According to r2SCAN+rVV10, CrAsSe₄ (space group C2/m) has a phonon cutoff frequency of 283 cm^-1, an average phonon frequency ⟨ω⟩ of 152 cm^-1, a Debye temperature θ_D from the average phonon frequency of 292 K, a largest gap in the vibrational density of states (VDOS) of 0 cm^-1, a zero-point energy of 28.3 meV per atom and a specific heat capacity at constant volume c_V (T = 298 K) of 0.321 J/g·K.
At the r²SCAN level, AgB₃O₅ (space group Pna2₁) shows a phonon cutoff frequency of 1489 cm^-1, an average phonon frequency ⟨ω⟩ of 630 cm^-1, a Debye temperature θ_D from the average phonon frequency of 1209 K, a largest gap in the vibrational density of states (VDOS) of 51 cm^-1, a zero-point energy of 117.2 meV per atom and a specific heat capacity at constant volume c_V (T = 298 K) of 0.545 J/g·K.
According to r²SCAN, AgAuAl₂O₄ (space group P6̄m2) has a phonon cutoff frequency of 818 cm^-1, a maximum ω_LO(Γ) of 818 cm^-1, an average phonon frequency ⟨ω⟩ of 386 cm^-1, a Debye temperature θ_D from the average phonon frequency of 741 K, a largest gap in the vibrational density of states (VDOS) of 0 cm^-1 and a zero-point energy of 71.8 meV per atom.
At the r2SCAN+rVV10 level, C₆H₆Br₃N (space group P2₁/m) shows a phonon cutoff frequency of 3242 cm^-1, a maximum ω_LO(Γ) of 3236 cm^-1, an average phonon frequency ⟨ω⟩ of 1015 cm^-1, a Debye temperature θ_D from the average phonon frequency of 1947 K, a largest gap in the vibrational density of states (VDOS) of 1282 cm^-1 and a zero-point energy of 188.8 meV per atom.
At the r²SCAN level, Ga₈BiAs₇ (space group F4̄3m) (remark: may be too low, without LO-TO splitting) shows a phonon cutoff frequency of 269 cm^-1.
According to r²SCAN, wurtzite BeSe (space group P63mc) has a phonon cutoff frequency of 592 cm^-1, a maximum ω_LO(Γ) of 573 cm^-1, an average phonon frequency ⟨ω⟩ of 325 cm^-1, a Debye temperature θ_D from the average phonon frequency of 623 K, a largest gap in the vibrational density of states (VDOS) of 219 cm^-1 and a zero-point energy of 60.4 meV per atom.
According to r²SCAN, In₂GeS₄ (space group Pnma) has a phonon cutoff frequency of 342 cm^-1, an average phonon frequency ⟨ω⟩ of 185 cm^-1, a Debye temperature θ_D from the average phonon frequency of 355 K, a largest gap in the vibrational density of states (VDOS) of 13 cm^-1, a zero-point energy of 34.4 meV per atom and a specific heat capacity at constant volume c_V (T = 298 K) of 0.374 J/g·K.
According to r2SCAN+U, Ba₃Nb₂MoO₉ (space group P3̄m1) (remark: may be too low, without LO-TO splitting) has a phonon cutoff frequency of 748 cm^-1.